Calculated properties

GeTiO4 (P-421m) by DFT-r2SCAN => calculated electronic band gap 2.0 eV